MS-PBEl predicts that tetragonal LaPtZn [P4/nmm, tetragonal] (remark: doubtful: it includes the strain energy of another functional's geometry) has an enthalpy of formation of -0.84 eV per atom.